{"compound": "monoclinic hafnium oxide", "space_group": "#14", "system": "interstitial H neighboring an In dopant on a Hf site, M_tot = 0 μ_B at q = 0, M_tot = 1 μ_B at q = -1", "method": "DD-r2SCAN", "remark": "one charge is never the lowest (negative U)", "mass-weighted structural difference ΔQ = (Σ m_i ΔR_i²)^½ between charge states 0 and -1 [amu^½ Å]": 2.48, "maximum displacement of any atom between the q = 0 and q = -1 geometries [Å]": 0.20}
{"compound": "beta-gallium oxide", "space_group": "#12", "system": "O-site vacancy neighboring a Li dopant on a Ga site, with the Ga site 4-coordinated by O (⟨d⟩ = 1.84 Å) and the O site 3-coordinated by Ga (⟨d⟩ = 1.91 Å), net spin moment 1 μ_B at q = +1, 0 μ_B at q = 0", "method": "r2SCAN meta-GGA", "mass-weighted structural difference ΔQ = (Σ m_i ΔR_i²)^½ between charge states +1 and 0 [amu^½ Å]": 2.21, "maximum displacement of any atom between the q = +1 and q = 0 geometries [Å]": 0.21}
{"compound": "α-quartz silica", "space_group": "#154", "system": "interstitial Na neighboring a Ge dopant on a Si site, N↑ − N↓ equivalent to 0 μB at q = +1 and 1 μB at q = 0, higher-lying local minimum at q = 0", "method": "HSE06 hybrid DFT", "remark": "one charge is never the lowest (negative U)", "mass-weighted structural difference ΔQ = (Σ m_i ΔR_i²)^½ between charge states +1 and 0 [amu^½ Å]": 5.01, "maximum displacement of any atom between the q = +1 and q = 0 geometries [Å]": 0.45}
{"compound": "4H-silicon carbide", "system": "interstitial H neighboring a Ti dopant on a Si site, Si(k) site, total magnetization 0 μ_B (q = +1) and 1 μ_B (q = 0)", "method": "HISS", "remark": "one charge is never the lowest (negative U)", "mass-weighted structural difference ΔQ = (Σ m_i ΔR_i²)^½ between charge states +1 and 0 [amu^½ Å]": 2.79, "maximum displacement of any atom between the q = +1 and q = 0 geometries [Å]": 0.63}
{"compound": "β-silicon nitride", "space_group": "#176", "system": "interstitial H neighboring a Si-site vacancy, N↑ − N↓ equivalent to 0 μB at q = +1 and 1 μB at q = 0, higher-lying local minimum at q = 0", "method": "HSE06 hybrid DFT", "remark": "the same atoms are lower as another defect", "mass-weighted structural difference ΔQ = (Σ m_i ΔR_i²)^½ between charge states +1 and 0 [amu^½ Å]": 1.63, "maximum displacement of any atom between the q = +1 and q = 0 geometries [Å]": 0.31}
{"compound": "sapphire (alumina)", "system": "Al self-interstitial, N↑ − N↓ equivalent to 0 μB at q = -1 and 1 μB at q = -2, higher-lying local minimum at q = -1", "method": "HISS", "mass-weighted structural difference ΔQ = (Σ m_i ΔR_i²)^½ between charge states -1 and -2 [amu^½ Å]": 2.99, "maximum displacement of any atom between the q = -1 and q = -2 geometries [Å]": 0.32}
{"compound": "diamond cubic Si", "space_group": "Fd-3m", "system": "S on Si's site next to Te on Si's site, net spin 1 μB at charge +1 and 0 μB at charge 0", "method": "HISS", "remark": "depends on the cell's size", "mass-weighted structural difference ΔQ = (Σ m_i ΔR_i²)^½ between charge states +1 and 0 [amu^½ Å]": 0.42, "maximum displacement of any atom between the q = +1 and q = 0 geometries [Å]": 0.03}